tetragonal Al4PAs3 (space group P-4m2, tetragonal) by PBEsol → aggregate shear-wave velocity V_S 3.475 km s⁻¹, Debye characteristic temperature from elastic data 409.2 K
orthorhombic K2AuBrCl3 (space group Amm2, orthorhombic) by MACE-MPA-0 (machine-learned potential) → aggregate shear-wave velocity V_S 1.366 km s⁻¹, Debye characteristic temperature from elastic data 141.5 K
Sc2In2YN5 (space group C2/m) by PBEsol → aggregate shear-wave velocity V_S 4.115 km s⁻¹, Debye characteristic temperature from elastic data 588.8 K
TiRh2Zn (space group Pmmm) by PBEsol → aggregate shear-wave velocity V_S 2.870 km s⁻¹, Debye characteristic temperature from elastic data 400.2 K
monoclinic La2Al2Se3S (space group Pm, monoclinic) by HISS → aggregate shear-wave velocity V_S 2.820 km s⁻¹, Debye characteristic temperature from elastic data 323.5 K
monoclinic RbAuSeTe2 (space group C2/c, monoclinic) by PBEsol → aggregate shear-wave velocity V_S 0.970 km s⁻¹, Debye characteristic temperature from elastic data 101.0 K
orthorhombic GaAl2N3 (space group C222, orthorhombic) by PBEsol → aggregate shear-wave velocity V_S 5.183 km s⁻¹, Debye characteristic temperature from elastic data 776.5 K
orthorhombic Na2AgF3 (space group Immm, orthorhombic) by PBEsol → aggregate shear-wave velocity V_S 2.110 km s⁻¹, Debye characteristic temperature from elastic data 298.1 K
orthorhombic Pt2Ni2CuRu3 (space group Fmmm, orthorhombic) by PET-OMat-S (machine-learned potential) → aggregate shear-wave velocity V_S 2.785 km s⁻¹, Debye characteristic temperature from elastic data 390.5 K
Na4GaI5 (space group I4/m) by PBEsol → aggregate shear-wave velocity V_S 1.505 km s⁻¹, Debye characteristic temperature from elastic data 155.6 K
orthorhombic SrGeSn2O6 (space group Imm2, orthorhombic) by PBEsol → aggregate shear-wave velocity V_S 3.197 km s⁻¹, Debye characteristic temperature from elastic data 450.9 K
orthorhombic Pd5PtAg2 (space group Immm, orthorhombic) by EAM (force field) → aggregate shear-wave velocity V_S 1.938 km s⁻¹, Debye characteristic temperature from elastic data 263.4 K
Al6P3As2Sb (space group P-4m2) by PBEsol → aggregate shear-wave velocity V_S 3.512 km s⁻¹, Debye characteristic temperature from elastic data 412.2 K
monoclinic Cs2TeBr3Cl3 (space group Cm, monoclinic) by PBEsol (remark: doubtful: it relaxed to a cell whose proportions differ from the given one's by over 8%) → aggregate shear-wave velocity V_S 1.236 km s⁻¹, Debye characteristic temperature from elastic data 126.4 K
cubic NiPd3In8 (space group Pm-3m, cubic) by PBEsol → aggregate shear-wave velocity V_S 1.928 km s⁻¹, Debye characteristic temperature from elastic data 234.3 K
orthorhombic Nb2Ni (space group Fmmm, orthorhombic) by HSE06 → aggregate shear-wave velocity V_S 2.751 km s⁻¹, Debye characteristic temperature from elastic data 371.4 K
tetragonal EuZn3In (space group I4mm, tetragonal) by r²SCAN → aggregate shear-wave velocity V_S 1.647 km s⁻¹, Debye characteristic temperature from elastic data 199.3 K
rhombohedral CuInSiGeO6 (space group R3, rhombohedral) by PBEsol → aggregate shear-wave velocity V_S 3.944 km s⁻¹, Debye characteristic temperature from elastic data 617.2 K
tetragonal GaAl4P5 (space group I-4m2, tetragonal) by r²SCAN → aggregate shear-wave velocity V_S 4.437 km s⁻¹, Debye characteristic temperature from elastic data 536.6 K
orthorhombic HfZrV2Sn2 (space group Cmcm, orthorhombic) by PBEsol → aggregate shear-wave velocity V_S 2.263 km s⁻¹, Debye characteristic temperature from elastic data 284.4 K
Cu2ZnIn2Se2S3 (space group Cm) by SevenNet-0 (machine-learned potential) → aggregate shear-wave velocity V_S 1.917 km s⁻¹, Debye characteristic temperature from elastic data 226.1 K
Rb2HSeI (space group P21/m) by PBEsol → aggregate shear-wave velocity V_S 1.167 km s⁻¹, Debye characteristic temperature from elastic data 117.6 K
monoclinic Sr4Cd3AgIn4 (space group Pm, monoclinic) by SevenNet-0 (machine-learned potential) → aggregate shear-wave velocity V_S 1.371 km s⁻¹, Debye characteristic temperature from elastic data 148.4 K
NbRuIrCo (space group Pmmm) by HSEsol → aggregate shear-wave velocity V_S 3.675 km s⁻¹, Debye characteristic temperature from elastic data 513.5 K
monoclinic Rb4Pd2SeS3 (space group Cm, monoclinic) by MACE-MPA-0 (machine-learned potential) → aggregate shear-wave velocity V_S 1.732 km s⁻¹, Debye characteristic temperature from elastic data 189.6 K
Y4SeS5 (space group P-1) by PBEsol → aggregate shear-wave velocity V_S 2.844 km s⁻¹, Debye characteristic temperature from elastic data 319.4 K
Hf6ScInN2 (space group Amm2) by PET-OMAD-S (machine-learned potential) → aggregate shear-wave velocity V_S 2.316 km s⁻¹, Debye characteristic temperature from elastic data 294.8 K
tetragonal MnRh2Al3 (space group P4/mmm, tetragonal) by HSE06 → aggregate shear-wave velocity V_S 3.709 km s⁻¹, Debye characteristic temperature from elastic data 511.4 K
orthorhombic CdPbSnS3 (space group Pmn2_1, orthorhombic) by PET-MAD-S 1.6 (machine-learned potential) → aggregate shear-wave velocity V_S 1.912 km s⁻¹, Debye characteristic temperature from elastic data 218.8 K
BaSrIn2O6 (space group Fm-3m) by HSE06 → aggregate shear-wave velocity V_S 2.876 km s⁻¹, Debye characteristic temperature from elastic data 393.5 K
rhombohedral SrSiF (space group R-3m, rhombohedral) by PBEsol → aggregate shear-wave velocity V_S 3.242 km s⁻¹, Debye characteristic temperature from elastic data 397.0 K
trigonal K3Lu3SeS5 (space group P31m, trigonal) by CAM-B3LYP → aggregate shear-wave velocity V_S 2.454 km s⁻¹, Debye characteristic temperature from elastic data 273.3 K